Q: What does hybrid DFT (HSE06) give for a Re atom occupying a Lu lattice site (Re_Lu) in M-type LuTaO4 (25% Re)?
A: The length of lattice vector a is 6.890 angstrom, the cell length b is 10.94 angstrom, the unit-cell edge length c is 4.959 angstrom, the average of the 8 shortest interatomic distances from the doping site is 2.350 angstrom and the volume change per atom is -0.952 %.

Q: What does DFT (PBEsol) give for the VRh2Ga(1 0 0) surface in I4/mmm (7.8 Å film)?
A: The work function is 4.7 eV.

Task: estimate the hybrid DFT (HSE06) result for the (100) surface of MgS in P42/mnm (10.2 Å film).
Answer: ionization potential 7.4 eV

Task: estimate the DFT (r2SCAN) result for Sr2NiZn3Ga4 in C222.
Answer: length of lattice vector a 6.086 angstrom, cell length b 6.093 angstrom and unit-cell edge length c 10.54 angstrom